DFT results

* wurtzite AlN [P63mc], Hf on Al's site next to Li on Al's site, charge +1, spin 1, about Cs symmetry, nucleus: N with 2 Al at 1.85 Å, 1 Li at 1.98 Å and 1 Hf at 1.99 Å, 3.22 Å from the atom with the most spin: r2SCAN on HSE06 geometries (remark: in a test radical the isotropic part was over 25% off the all-electron value) isotropic hyperfine parameter A_iso of ¹⁴N 4.12 MHz, axial part b of the ¹⁴N hyperfine interaction (A∥ = a_iso + 2b) 1.70 MHz